compound & space group & theory & result \\
\hline
hafnium carbide (Hf$_4$C$_3$) & R$\bar{3}$m & rVV10 & average DOS within approximately ±0.2 eV of the Fermi level 0.387 states/eV per atom \\
titanium cobalt germanide (TiCo$_4$Ge$_3$) & I4/mmm & HSEsol & magnetic moment 0.48 μB per atom \\